{"compound": "amorphous Al2O3 surface with an OH density of 7.2 nm⁻²", "system": "reaction O-[C3H7Cl2Si]* + MoO2Cl2 → O-MoOCl2(O[C3H7Cl2Si])* at a full inhibitor layer of trichloro(propyl)silane (bound by Si(nPr)Cl3 + H* → SiC3H7Cl2* + HCl; 2.7 per nm²), 1.11 nm² cell", "method": "HSE06-D3(BJ)//r2SCAN+rVV10", "remark": "not checked against measurements; an unconfirmed saddle; one patch of a glass that a learned potential made; the slab has a lower form", "apparent activation energy relative to the separated reactants [eV]": 0.24, "transition-state energy relative to the adsorbed state [eV]": 1.13}